Computed values

* orthorhombic magnesium platinum oxide MgPt₃O₆ (Cmmm): r²SCAN, quasi-harmonic to first order mean linear thermal expansion at 300 K by r2SCAN 5.9 10⁻⁶/K, mean linear thermal expansion from 300 to 1000 K by r2SCAN 7.4 10⁻⁶/K, mean Grüneisen parameter at 300 K by r2SCAN 1.36, thermal pressure coefficient at 300 K by r2SCAN 3.63 MPa/K
* rhombohedral chromium zirconium vanadium oxide CrZrV₂O₆ (R3): r²SCAN, quasi-harmonic to first order mean linear thermal expansion at 300 K by r2SCAN 5.1 10⁻⁶/K, mean linear thermal expansion from 300 to 1000 K by r2SCAN 6.5 10⁻⁶/K, mean Grüneisen parameter at 300 K by r2SCAN 1.03, thermal pressure coefficient at 300 K by r2SCAN 3.01 MPa/K
* hexagonal ZrBaSi₃O₉ (P6̄c2): r²SCAN, quasi-harmonic to first order mean linear thermal expansion at 300 K by r2SCAN 3.0 10⁻⁶/K, mean linear thermal expansion from 300 to 1000 K by r2SCAN 4.1 10⁻⁶/K, mean Grüneisen parameter at 300 K by r2SCAN 0.50, thermal pressure coefficient at 300 K by r2SCAN 0.96 MPa/K
* tetragonal magnesium beryllium selenide MgBeSe₂ (I4̄2d): r²SCAN+rVV10, quasi-harmonic to first order mean linear thermal expansion at 300 K by r2SCAN 7.0 10⁻⁶/K, mean linear thermal expansion from 300 to 1000 K by r2SCAN 8.4 10⁻⁶/K, mean Grüneisen parameter at 300 K by r2SCAN 0.78, thermal pressure coefficient at 300 K by r2SCAN 1.32 MPa/K
* cubic Mg₄P₆N₁₂Te (I4̄3m): r²SCAN, quasi-harmonic to first order mean linear thermal expansion at 300 K by r2SCAN 2.5 10⁻⁶/K, mean linear thermal expansion from 300 to 1000 K by r2SCAN 4.1 10⁻⁶/K, mean Grüneisen parameter at 300 K by r2SCAN 0.60, thermal pressure coefficient at 300 K by r2SCAN 1.14 MPa/K
* LaNiAsO6 (P6322): r²SCAN, quasi-harmonic to first order mean linear thermal expansion at 300 K by r2SCAN 4.3 10⁻⁶/K, mean linear thermal expansion from 300 to 1000 K by r2SCAN 5.7 10⁻⁶/K, mean Grüneisen parameter at 300 K by r2SCAN 0.84, thermal pressure coefficient at 300 K by r2SCAN 2.07 MPa/K
* C40 TiSi₂ (P6₂22): r²SCAN, quasi-harmonic to first order mean linear thermal expansion at 300 K by r2SCAN 9.5 10⁻⁶/K, mean linear thermal expansion from 300 to 1000 K by r2SCAN 10.7 10⁻⁶/K, mean Grüneisen parameter at 300 K by r2SCAN 1.63, thermal pressure coefficient at 300 K by r2SCAN 4.19 MPa/K [measured: TiSi2 (orthorhombic, Fddd): linear thermal expansion coefficient 10.4 10⁻⁶/K]
* cubic Si₇C (P4̄3m): r²SCAN, quasi-harmonic to first order mean linear thermal expansion at 300 K by r2SCAN 3.3 10⁻⁶/K, mean linear thermal expansion from 300 to 1000 K by r2SCAN 4.6 10⁻⁶/K, mean Grüneisen parameter at 300 K by r2SCAN 0.60, thermal pressure coefficient at 300 K by r2SCAN 1.09 MPa/K
* monoclinic platinum hafnium oxide PtHfO₄ (P2/c): r²SCAN, quasi-harmonic to first order mean linear thermal expansion at 300 K by r2SCAN 3.2 10⁻⁶/K, mean linear thermal expansion from 300 to 1000 K by r2SCAN 4.4 10⁻⁶/K, mean Grüneisen parameter at 300 K by r2SCAN 0.78, thermal pressure coefficient at 300 K by r2SCAN 2.07 MPa/K
* tetragonal zinc platinum oxide ZnPt₂O₃ (I4̄m2): r²SCAN, quasi-harmonic to first order mean linear thermal expansion at 300 K by r2SCAN 3.8 10⁻⁶/K, mean linear thermal expansion from 300 to 1000 K by r2SCAN 5.1 10⁻⁶/K, mean Grüneisen parameter at 300 K by r2SCAN 0.82, thermal pressure coefficient at 300 K by r2SCAN 2.08 MPa/K
* cubic Sc₇HfIr₁₆Al₈ intermetallic (Fm3̄m): r²SCAN, quasi-harmonic to first order mean linear thermal expansion at 300 K by r2SCAN 7.5 10⁻⁶/K, mean linear thermal expansion from 300 to 1000 K by r2SCAN 8.1 10⁻⁶/K, mean Grüneisen parameter at 300 K by r2SCAN 1.89, thermal pressure coefficient at 300 K by r2SCAN 4.78 MPa/K
* cubic cesium calcium cadmium fluoride Cs₂CaCdF₆ (Fm3̄m): r²SCAN, quasi-harmonic to first order mean linear thermal expansion at 300 K by r2SCAN 15.4 10⁻⁶/K, mean linear thermal expansion from 300 to 1000 K by r2SCAN 16.6 10⁻⁶/K, mean Grüneisen parameter at 300 K by r2SCAN 1.28, thermal pressure coefficient at 300 K by r2SCAN 2.67 MPa/K
* cubic actinium gold antimonide Ac₃Au₃Sb₄ (I4̄3d): r²SCAN, quasi-harmonic to first order mean linear thermal expansion at 300 K by r2SCAN 14.1 10⁻⁶/K, mean linear thermal expansion from 300 to 1000 K by r2SCAN 14.3 10⁻⁶/K, mean Grüneisen parameter at 300 K by r2SCAN 2.12, thermal pressure coefficient at 300 K by r2SCAN 3.02 MPa/K
* rhombohedral BeMg₃Si₂O₈ (R3): r²SCAN, quasi-harmonic to first order mean linear thermal expansion at 300 K by r2SCAN 1.7 10⁻⁶/K, mean linear thermal expansion from 300 to 1000 K by r2SCAN 3.7 10⁻⁶/K, mean Grüneisen parameter at 300 K by r2SCAN 0.27, thermal pressure coefficient at 300 K by r2SCAN 0.64 MPa/K
* Y2WN4 (Pnma): r²SCAN, quasi-harmonic to first order mean linear thermal expansion at 300 K by r2SCAN 5.9 10⁻⁶/K, mean linear thermal expansion from 300 to 1000 K by r2SCAN 6.9 10⁻⁶/K, mean Grüneisen parameter at 300 K by r2SCAN 1.15, thermal pressure coefficient at 300 K by r2SCAN 2.31 MPa/K
* La8NiRh5 (I-4): r²SCAN, quasi-harmonic to first order mean linear thermal expansion at 300 K by r2SCAN 12.5 10⁻⁶/K, mean linear thermal expansion from 300 to 1000 K by r2SCAN 12.7 10⁻⁶/K, mean Grüneisen parameter at 300 K by r2SCAN 1.38, thermal pressure coefficient at 300 K by r2SCAN 2.21 MPa/K
* monoclinic Ca₂Si₅N₈ (Cc): r²SCAN, quasi-harmonic to first order mean linear thermal expansion at 300 K by r2SCAN 2.6 10⁻⁶/K, mean linear thermal expansion from 300 to 1000 K by r2SCAN 4.1 10⁻⁶/K, mean Grüneisen parameter at 300 K by r2SCAN 0.65, thermal pressure coefficient at 300 K by r2SCAN 1.35 MPa/K
* tetragonal magnesium beryllium oxide MgBeO₂ (I4̄2d): r²SCAN, quasi-harmonic to first order mean linear thermal expansion at 300 K by r2SCAN 4.8 10⁻⁶/K, mean linear thermal expansion from 300 to 1000 K by r2SCAN 7.6 10⁻⁶/K, mean Grüneisen parameter at 300 K by r2SCAN 0.78, thermal pressure coefficient at 300 K by r2SCAN 2.26 MPa/K
* perovskite ScPrO₃: r²SCAN, quasi-harmonic to first order mean linear thermal expansion at 300 K by r2SCAN 7.4 10⁻⁶/K, mean linear thermal expansion from 300 to 1000 K by r2SCAN 8.7 10⁻⁶/K, mean Grüneisen parameter at 300 K by r2SCAN 1.48, thermal pressure coefficient at 300 K by r2SCAN 3.72 MPa/K, thermal expansion along a at 300 K by r2SCAN 4.0 10⁻⁶/K, thermal expansion along b at 300 K by r2SCAN 8.5 10⁻⁶/K
* monoclinic Al₂NiDy₂Sr₄O₁₁ (C2/m): r²SCAN, quasi-harmonic to first order mean linear thermal expansion at 300 K by r2SCAN 10.6 10⁻⁶/K, mean linear thermal expansion from 300 to 1000 K by r2SCAN 12.0 10⁻⁶/K, mean Grüneisen parameter at 300 K by r2SCAN 1.71, thermal pressure coefficient at 300 K by r2SCAN 4.48 MPa/K, thermal expansion along a at 300 K by r2SCAN 12.0 10⁻⁶/K, thermal expansion along b at 300 K by r2SCAN 10.9 10⁻⁶/K
* cubic palladium selenide Pd₁₆Se₇ (I4̄3m): r²SCAN, quasi-harmonic to first order mean linear thermal expansion at 300 K by r2SCAN 11.1 10⁻⁶/K, mean linear thermal expansion from 300 to 1000 K by r2SCAN 11.5 10⁻⁶/K, mean Grüneisen parameter at 300 K by r2SCAN 1.78, thermal pressure coefficient at 300 K by r2SCAN 4.14 MPa/K